Simulation summary

Formula  Space group  System  Method  Remark  Result  experimental value
C2H8N6NiS2  P21/c  at 1 GPa  HSE06  -  calculated minimum direct energy gap 3.305 eV  -
LaY3Ge2Mo2O16  C2  (010) in-plane biaxial strain of +3%  SOGGA11-X  -  calculated minimum direct energy gap 5.812 eV  -
Al2S3  C2/c  -  HSE06  -  calculated minimum direct energy gap 2.197 eV  Al2S3 (P61): band gap 4.1 eV
Sr2Cu2CdO2Se2  I4/mmm  -  HSE06  -  calculated minimum direct energy gap 2.058 eV  -
In3Ga3AsP5  Pm  -  HSE06  -  calculated minimum direct energy gap 1.720 eV; hole effective mass mh* harmonically averaged over directions 0.266 mₑ  -
HfRe2S3Se2Te  Cm  -2.4% equibiaxial strain in (001), other strain components zero  PBE0  doubtful: the step to a band edge, which was taken from another method's bands, may not hold here  calculated minimum direct energy gap 2.159 eV  -
KAlSe2  I4/mcm  (001) in-plane biaxial strain of +1.2%  HSE06  -  calculated minimum direct energy gap 3.941 eV; optical transition energy (median) 7.226 eV; elastic strain energy 1.147 meV per atom; mean in-plane stress σ∥ (positive = tensile) 0.594 GPa  -
SnZrO3  P4mm  -  r2SCAN  -  calculated minimum direct energy gap 2.407 eV  -
PdO2F2  P-1  2 GPa  LDA  -  calculated minimum direct energy gap 1.109 eV  -
C2H12Ga2N2  P2_1/c  -  DSH  -  calculated minimum direct energy gap 7.881 eV  -
Cd2Zn3Te5  I-4m2  -  HSE06  -  calculated minimum direct energy gap 1.844 eV  Cd0.4Zn0.6Te (alloy, zincblende, F-43m): optical gap 1.7 eV (film, direct, thermally evaporated, annealed at 400 C in Ar, UV-VIS-NIR spectroscopy)
Hg2CdSn2S5  R3m  on the lattice of Pb2CdSn2S5  HSE06  doubtful: the cells may differ in a second way, such as a distortion that only some of them made, so their differences needn't come from the stated change  calculated minimum direct energy gap 0.694 eV  -
InAlTe2  Cm  +1.5% strain applied along the [100] axis  LAK  -  calculated minimum direct energy gap 0.960 eV  -
Ca2Zr2S3O3  Fmm2  -  evGW0@r²SCAN  -  calculated minimum direct energy gap 2.983 eV  -
SnGeSc4Se8  R3m  -  PBEsol0  -  calculated minimum direct energy gap 2.180 eV  -
LiSr2AuO4  P4/mmm  -  evGW@r²SCAN  -  calculated minimum direct energy gap 3.864 eV  -